1. amorphous SiO$_{2}$ surface bearing 4.1 OH per square nanometer, etch step (*O)SiF3 + Cl2(g) → *OCl + SiClF3(g) (Cl2 breaking the last Si-O back bond; once the site has reacted with 1 HF), at the Si that starts bonded to F at 1.56, F at 1.57, F at 1.58 and O at 1.59 Å, whose 1.59 Å bond breaks, 1.45 nm² cell: r2SCAN+rVV10 (remark: one patch of a glass that a learned potential made; one site of one small amorphous model; the surface is metastable, as it has a lower form) Si-Cl distance at the transition state (a bond that the reaction forms) 2.40 Å, O-Cl distance at the transition state (a bond that the reaction forms) 2.22 Å, Cl-Cl distance at the transition state (a bond that the reaction breaks) 3.13 Å, Si-O distance at the transition state (a bond that the reaction breaks) 1.71 Å